Calculated properties

An Au dopant on a Ga site in GaInO4Zn (space group P2/m) (with its cations ordered, net spin 0 μB at charge 0 and 1 μB at charge -1) was studied in DD-r2SCAN (remark: such values missed their lab check), where its relaxation energy in charge state 0, from the equilibrium geometry of charge state -1 equals 1.22 eV, its S (q = 0, from the q = -1 geometry) equals 44, its 1D effective phonon energy ħΩ, charge 0, 0/-1 CCD equals 24 meV, its relaxation energy in charge state -1, from the equilibrium geometry of charge state 0 equals 1.44 eV, its S (q = -1, from the q = 0 geometry) equals 57 and its 1D effective phonon energy ħΩ, charge -1, 0/-1 CCD equals 22 meV.
Within HISS, Os on Ge's site in diamond-cubic Ge (space group Fd-3m) (net spin 0 μB at charge 0 and 1 μB at charge -1) (remark: such values missed their lab check) is found to have a relaxation energy in charge state 0, from the equilibrium geometry of charge state -1 of 0.13 eV, a S (q = 0, from the q = -1 geometry) of 10, a 1D effective phonon energy ħΩ, charge 0, 0/-1 CCD of 13 meV, a relaxation energy in charge state -1, from the equilibrium geometry of charge state 0 of 0.12 eV, a S (q = -1, from the q = 0 geometry) of 10 and a 1D effective phonon energy ħΩ, charge -1, 0/-1 CCD of 12 meV.
A P dopant on an Al site in alpha-Al2O3 (net spin 0 μB at charge +2 and 1 μB at charge +1) was studied in r2SCAN (remark: one charge is never the lowest (negative U); such values missed their lab check), where its relaxation energy in charge state +2, from the equilibrium geometry of charge state +1 equals 2.54 eV, its S (q = +2, from the q = +1 geometry) equals 40, its 1D effective phonon energy ħΩ, charge +2, +2/+1 CCD equals 59 meV, its 1D effective phonon energy ħΩ, charge +1, +2/+1 CCD equals 46 meV and its 0 K emission peak width (FWHM) for capture of a VBM hole by the +1 charge state equals 0.75 eV.
Interstitial O in beta-Si3N4 (space group P63/m) (net spin 0 μB at charge 0 and 1 μB at charge -1) was studied in HSE06 (remark: a lower electronic state was found; one charge is never the lowest (negative U); such values missed their lab check), where its relaxation energy in charge state 0, from the equilibrium geometry of charge state -1 equals 2.68 eV, its S (q = 0, from the q = -1 geometry) equals 28, its 1D effective phonon energy ħΩ, charge 0, 0/-1 CCD equals 94 meV and its 1D effective phonon energy ħΩ, charge -1, 0/-1 CCD equals 55 meV.
A P dopant on a Ga site in AsGa (net spin 1 μB at charge +1 and 0 μB at charge 0, in a metastable form at charge 0) was studied in HSE06 (remark: the same atoms are lower as another defect; such values missed their lab check), where its relaxation energy in charge state +1, from the equilibrium geometry of charge state 0 equals 0.14 eV, its S (q = +1, from the q = 0 geometry) equals 8.2, its 1D effective phonon energy ħΩ, charge +1, +1/0 CCD equals 16 meV, its relaxation energy in charge state 0, from the equilibrium geometry of charge state +1 equals 0.14 eV, its S (q = 0, from the q = +1 geometry) equals 7.9 and its 1D effective phonon energy ħΩ, charge 0, +1/0 CCD equals 16 meV.
An interstitial H atom in alpha-quartz O2Si (net spin 1 μB at charge 0 and 0 μB at charge -1) was studied in r2SCAN (remark: one charge is never the lowest (negative U); such values missed their lab check), where its relaxation energy in charge state 0, from the equilibrium geometry of charge state -1 equals 2.42 eV, its S (q = 0, from the q = -1 geometry) equals 66, its 1D effective phonon energy ħΩ, charge 0, 0/-1 CCD equals 33 meV, its relaxation energy in charge state -1, from the equilibrium geometry of charge state 0 equals 2.61 eV, its S (q = -1, from the q = 0 geometry) equals 39 and its 1D effective phonon energy ħΩ, charge -1, 0/-1 CCD equals 63 meV.
A F–H defect pair (F_{O}–H_{i}) in monoclinic HfO2 (space group P21/c) (on the O site with 3 Hf neighbours at a mean 2.08 Å, net spin 0 μB at charge 0 and 1 μB at charge -1) was studied in HISS (remark: one charge is never the lowest (negative U); such values missed their lab check), where its relaxation energy in charge state 0, from the equilibrium geometry of charge state -1 equals 1.14 eV, its S (q = 0, from the q = -1 geometry) equals 29, its 1D effective phonon energy ħΩ, charge 0, 0/-1 CCD equals 34 meV and its 1D effective phonon energy ħΩ, charge -1, 0/-1 CCD equals 31 meV.
A Rh dopant on a Ga site in GaN (net spin 2 μB at charge 0 and 3 μB at charge -1) was studied in HISS (remark: such values missed their lab check), where its relaxation energy in charge state 0, from the equilibrium geometry of charge state -1 equals 0.71 eV, its S (q = 0, from the q = -1 geometry) equals 13, its 1D effective phonon energy ħΩ, charge 0, 0/-1 CCD equals 49 meV, its relaxation energy in charge state -1, from the equilibrium geometry of charge state 0 equals 0.74 eV, its S (q = -1, from the q = 0 geometry) equals 14 and its 1D effective phonon energy ħΩ, charge -1, 0/-1 CCD equals 47 meV.